α-quartz SiO2(0001) with a surface concentration of geminal silanols of 9.7 × 10¹⁴ cm⁻², ordered monolayer of the silanetriol C12H12O3Si (O-H* + R-Si(OH)3 → O-Si(OH)2R* + H2O, R = biphenyl-4-yl), grafting density 4.87 molecules/nm², 2 per simulation cell by optB88-vdW on rev-vdW-DF2 geometries (remark: not checked against measurements; the silanes aren't cross-linked; includes a rearrangement of the surface) -> average reaction energy per adsorbate (uncoated surface and gas as reference, negative = favourable) -1.24 eV